Computed values

r2SCAN+rVV10 predicts that the (211) surface plane of cubic Cr₂Ta (space group #227) (spin polarisation off) has a surface energy γ of 3.97 J m-2.

r2SCAN predicts that the (101) surface plane of monoclinic ordered ZnSiAs₁.₅P₀.₅ (space group #5) has a surface energy γ of 0.85 J m-2.

r2SCAN gives the (001) surface plane of tetragonal GaLiAs₄ (space group #76) (remark: may be polar) a surface energy γ of 0.56 J m-2.

r2SCAN gives the (101̄1) surface plane of trigonal ordered Cs₀.₅Li₀.₅GaSCl₂ (space group #144) a surface energy γ of 0.29 J m-2.

r2SCAN predicts that the (201) surface plane of tetragonal SnHgSrBa (space group #129) has a surface energy γ of 0.53 J m-2.

r2SCAN+rVV10 gives the (001) surface plane of orthorhombic BaB₂Se₆ (space group #64) a surface energy γ of 0.15 J m-2.

r2SCAN predicts that the (100) surface of Pt3SnS (space group Pm-3m) (remark: perhaps lowered by a distortion) has a surface energy γ of 0.21 J m-2.

r2SCAN gives the (107) surface plane of tetragonal In₃CuPd₂Ti₃Li₂ (space group #119) (remark: may be polar) a surface energy γ of 1.69 J m-2.